Computed values

Task: estimate the r²SCAN+rVV10 result for Pca2₁ Hf0.5Zr0.5O2 ((011) epitaxial film, 0% biaxial strain, alloy modeled by one Hf16Zr16O64 SQS).
Answer: ⟨Z*⟩ of Hf 5.25 e, ⟨Z*⟩ of Zr 5.33 e and ⟨Z*⟩ of O -2.65 e